At the PBEsol (partly with r²SCAN force constants) + T-matrix and Boltzmann transport level, interstitial Fe in alpha-Al2O3 in R-3c (charge +2, no free-carrier scattering, 1e20 defects/cm³, averaged over directions) (remark: the same calculation in r2SCAN missed its lab check on dopants that give free carriers; the defect's scattering is probably a little low) shows a lattice thermal conductivity at 300 K (free paths limited by boundaries to 20 nm) of 10.3 W/(m K), a lattice thermal conductivity at 300 K (free paths limited by boundaries to 100 nm) of 16.3 W/(m K) and a lattice thermal conductivity at 300 K (free paths limited by boundaries to 1000 nm) of 24.0 W/(m K).
According to r²SCAN-D4/SMD//B3LYP-D4, the HF₂⁻ pathway for Si–N cleavage of the SiO_xN_y model cluster Si(OSiH₃)(NH₂)₂-NHSiH₃ in water (3 additional explicit H₂O, etchant at 1 mol L⁻¹, associative reaction path) (remark: this method missed its lab check; the change with temperature is unreliable; probably overstates the barrier, as another protonated group would leave first; ωB97M-V's Si-N barriers are far below those from measured etch rates) has a log10 of the Eyring rate per bond in s⁻¹ (80 °C, 1 mol/L of etchant) of 1.0.
According to HSE06, a tungsten interstitial defect in orthorhombic Ta₃N₅ (remark: a lower state may be missing; an unsure finite-size correction; a charge may not be stable; this method missed its lab check on levels) has a zero phonon line (hole capture at charge +5) of 1.17 eV, a relaxation energy (hole capture at charge +5) of 0.68 eV, a mean phonon energy (hole capture at charge +5) of 55 meV, a lower bound on the Huang Rhys factor (hole capture at charge +5) of 12.4 and a classical barrier to nonradiative capture (hole capture at charge +5) of 0.09 eV.
At the ωB97M-V//ωB97X-D3(BJ) level, gaseous TiClBr2 (name: dibromochlorotitanium) shows a Ti 3d share of the orbital emptied by vertical ionization of 80 %, a Ti 4s share of the orbital emptied by vertical ionization of 10 %, a share of the orbital emptied by vertical ionization that lies outside the free atoms' occupied shells of 6 % and a root-mean-square radius of the orbital emptied by vertical ionization of 1.1 Å.
At the r²SCAN + SOC level, C40 TaSi₂ in P6₂22, no. 180 (remark: not checked against measurements) shows a product ρλ of resistivity and mean free path (constant mean free path, along a) of 19.5 ×10⁻¹⁶ Ω m², a product ρλ of resistivity and mean free path (constant mean free path, along c) of 21.2 ×10⁻¹⁶ Ω m² and a product ρλ of resistivity and mean free path (constant mean free path, averaged over directions) of 20.0 ×10⁻¹⁶ Ω m².
According to a mean-field microkinetic model on r²SCAN+rVV10//rev-vdW-DF2 (worse than guessing on published processes), the Co(iPr-DAD)2/AlCl₃/H₂ thermal ALD process for CoAl on Al/Co-terminated CoAl(110) (doses: 10 Pa for 2 s then 100 Pa for 10 s then 100 Pa for 10 s, with 5 s purges, iPr-dad: 1,4-diisopropyl-1,4-diazabutadiene) (remark: this model missed its lab check; the model has no sink for the precursor's carbon, so any that stays limits growth; the slab's lower magnetic state isn't used; self-limited growth, off the film's composition, with solid AlN favoured; not yet steady) has a net Al growth per cycle (400 °C) of 0.00 atoms/nm² and a net Co growth per cycle (400 °C) of 0.46 atoms/nm².
According to rev-vdW-DF2, Mg_Sc in Al₃Sc(111) (Al/Sc-terminated, site depth 0.2 Å) has a height of Mg above the clean surface's top atoms of 0.35 Å, a displacement of Mg from the lattice site of 0.59 Å, a distance from Mg to the nearest Al of 2.94 Å, a Bader charge of Mg of 1.32 e and a largest displacement of a host atom of 0.11 Å.
At the r²SCAN with HSE06 band edges level, carbon replacing aluminum in CuAu-ordered Ga₀.₅Al₀.₅As in P4̄m2, no. 115 (ordered phase of the alloy) (remark: this method missed its lab check) shows a transition level above valence band (+1/0) of 1.23 eV, a transition level below conduction band (+1/0) of 0.61 eV, a transition level above valence band (0/-1) of 1.49 eV and a transition level below conduction band (0/-1) of 0.35 eV.
At the rev-vdW-DF2 level, the reaction (Cp)* → cyclo[CCHCHCHCH]* + H* on Ni-terminated δ-Ni2Si(100) (axes b < a < c) (remark: this method missed its lab check) shows an activation barrier from the adsorbed reactant of 1.02 eV.
At the GGA-PBEsol level, the band of the antisymmetric Hf-N stretch of N bonded to two C and Hf (mixed with the rock of CH3 bonded to N; one mode per cell) at the reacting site after the step Ge-H* + Hf(NEtMe)4 → Ge-Hf(NEtMe)3* + HNEtMe on H-terminated Ge(100)-(2×1) (one H per dimer atom) (cell area 1.3 nm²) (remark: not checked against measurements; the product may have lower forms) shows an infrared intensity (per cell, field normal to the surface) of 0.2 km/mol.
At the CCSD(T)//ωB97X-D3(BJ) level, the gas-phase dissociative ionization e⁻ + MgH(NHMe) → MgH⁺ + NHMe + 2 e⁻ (remark: not checked against measurements) shows a thermochemical threshold energy at 0 K of 10.20 eV.
According to ωB97M-V with measured sublimation enthalpies, the reaction Ru(cymene)(chd)(g) + 32 O3(g) → Ru(s) + 16 CO2(g) + 11 H2(g) + 32 O2(g) (chd: 1,3-cyclohexadiene, cymene: p-cymene) (remark: this method missed its lab check) has a reaction enthalpy at 298 K of -125.81 eV.